Simulation summary

| Compound | Space group | Case | Theory | Remark | Result |
|---|---|---|---|---|---|
| Ba3Cu2Fe2O5Se2 | Fmmm | point defect Pb_Cu, 1-in-4 replacement | r2SCAN | not the ground state | energy of substitution 1.51 eV |
| HgB2SnO6 | R-3 | neutral B vacancy, 40-atom cell, from the pure elements | r2SCAN | - | ΔEf 10.91 eV |